- CsRbMnF5 (Pmmm): r2SCAN+U E(VB) − E(VB−1) in the spin channel of the valence-band maximum 1.48 eV
- CsPdUS3 (Cmcm): r2SCAN+rVV10 E(VB) − E(VB−1) in the spin channel of the valence-band maximum 0.00 eV
- CsCuBrF2 (Cmcm): r2SCAN E(VB) − E(VB−1) in the spin channel of the valence-band maximum 0.72 eV
- FeCrO4F (C2/c): r2SCAN+U E(VB) − E(VB−1) in the spin channel of the valence-band maximum 0.00 eV
- Cs2WSCl5 (I4mm): r2SCAN+U+rVV10 E(VB) − E(VB−1) in the spin channel of the valence-band maximum 0.41 eV
- GdMn2O5 (Pbam): r2SCAN+U E(VB) − E(VB−1) in the spin channel of the valence-band maximum 0.00 eV
- Li2YPuF8 (I-4): r2SCAN E(VB) − E(VB−1) in the spin channel of the valence-band maximum 0.33 eV
- Sr4GaRuO8 (Cmmm): r2SCAN E(VB) − E(VB−1) in the spin channel of the valence-band maximum 0.00 eV
- sanguite (KCuCl3): r2SCAN+rVV10 E(VB) − E(VB−1) in the spin channel of the valence-band maximum 0.00 eV
- Pb2MgPuO8 (Cmmm): r2SCAN E(VB) − E(VB−1) in the spin channel of the valence-band maximum 0.57 eV
- CmHI2 (R3m): r2SCAN+rVV10 E(VB) − E(VB−1) in the spin channel of the valence-band maximum 0.38 eV
- CuInCr4S8 (F-43m): r2SCAN E(VB) − E(VB−1) in the spin channel of the valence-band maximum 0.00 eV
- Ba2CrTaS6 (R-3m): r2SCAN E(VB) − E(VB−1) in the spin channel of the valence-band maximum 0.15 eV
- YFe2CmO6 (Pmc21): r2SCAN+U E(VB) − E(VB−1) in the spin channel of the valence-band maximum 0.01 eV
- Li2MnHfS4 (P2/m): r2SCAN E(VB) − E(VB−1) in the spin channel of the valence-band maximum 0.56 eV
- Li4MnSbO6 (C2): r2SCAN+U E(VB) − E(VB−1) in the spin channel of the valence-band maximum 1.66 eV
- C6H9ClCuN2O4 (P-1): r2SCAN+rVV10 E(VB) − E(VB−1) in the spin channel of the valence-band maximum 0.06 eV
- K3AgNi2F9 (C2/m): r2SCAN+U E(VB) − E(VB−1) in the spin channel of the valence-band maximum 0.10 eV
- C26H16CuN4O4 (P-1): r2SCAN+rVV10 E(VB) − E(VB−1) in the spin channel of the valence-band maximum 0.79 eV, separation of the valence-band edges of the two spin channels 0.67 eV
- NiTiTaO6 (P42nm): r2SCAN+U E(VB) − E(VB−1) in the spin channel of the valence-band maximum 0.12 eV
- CuGeO3 (R-3): r2SCAN E(VB) − E(VB−1) in the spin channel of the valence-band maximum 0.00 eV
- MgTi2O4 (Imma): r2SCAN+U E(VB) − E(VB−1) in the spin channel of the valence-band maximum 0.26 eV
- CrSnTaO6 (P-31c): r2SCAN+U E(VB) − E(VB−1) in the spin channel of the valence-band maximum 0.00 eV
- RaLaCuO2(BO3) (P4bm): r2SCAN E(VB) − E(VB−1) in the spin channel of the valence-band maximum 0.78 eV
- Rb2VCl5 (Fmm2): r2SCAN+U+rVV10 E(VB) − E(VB−1) in the spin channel of the valence-band maximum 0.06 eV
- Na2TcF7 (C2/c): r2SCAN E(VB) − E(VB−1) in the spin channel of the valence-band maximum 0.00 eV
- LiCeSnCl6 (P-31c): r2SCAN+U E(VB) − E(VB−1) in the spin channel of the valence-band maximum 0.00 eV, separation of the valence-band edges of the two spin channels 0.68 eV
- Bi4MnS7 (C2/m): r2SCAN E(VB) − E(VB−1) in the spin channel of the valence-band maximum 0.34 eV
- K2Cu3PdF12 (C2): r2SCAN E(VB) − E(VB−1) in the spin channel of the valence-band maximum 0.00 eV
- TlRuF5 (C2/c): r2SCAN E(VB) − E(VB−1) in the spin channel of the valence-band maximum 0.00 eV
- TlMo3O8 (C2/m): r2SCAN+U E(VB) − E(VB−1) in the spin channel of the valence-band maximum 0.10 eV
- TlFePaO5 (P-1): r2SCAN+U E(VB) − E(VB−1) in the spin channel of the valence-band maximum 0.74 eV